Simulation summary

## TaPt6Al (P4/mmm)
r2SCAN+D3(BJ) results
near-Fermi-level density of states (DOS, window half-width ≈ 0.2 eV): 0.185 states/eV per atom